{"compound": "SiO2 (amorphous, 4.1 surface F per nm²)", "system": "inhibitor layer of aniline (bound by aniline + F* → C6H6N* + HF), 1.45 nm² cell", "method": "HSE06-D3(BJ)//r2SCAN+rVV10", "remark": "r2SCAN+rVV10 missed its lab check on layers' densities and losses; one patch of a glass that a learned potential made; the full layer is unfavourable at 200 °C and 100 Pa; the slab has a lower form; this layer may not form", "saturation coverage, until sites run out or further molecules gain over 0.5 eV less than the first [molecules per nm²]": 3.4}